DFT results

crystal  symmetry  functional  formation energy from the elements [eV per atom]
Nb2Cr4Zn3C3  C2/c  r2SCAN meta-GGA  -0.21